Calculated properties

GaSb in F-43m, recoiling Sb atom, 13.1 eV PKA bonded to 4 Ga, 144-atom supercell, 0 K, recoil along [0.75 0.4 1], 54° from the direction to a bonded neighbor, impact parameter 1.4 Å relative to the Sb atom 4.1 Å ahead, single trajectory by r²SCAN molecular dynamics -> number of vacant Ga sites left 0.00, number of vacant Sb sites left 0.00, number of atoms left out of place (interstitial, shifted or on another element's site) 2, number of atoms that took a like atom's site 1, final distance of the struck atom from its site 4.4 Å